Computed values

Crystal & Space group & Functional & net magnetization [μB per atom] \\
\hline
WO₂F & C2/c & r2SCAN+U & 0.00 \\
ZnMoO₂ & R3̄m & r2SCAN+U & 0.00 \\
Li4NpO5 & I4/m & r2SCAN & 0.00 \\
Ba₂VO(PO₄)₂ & C2/c & r2SCAN+U & 0.07 \\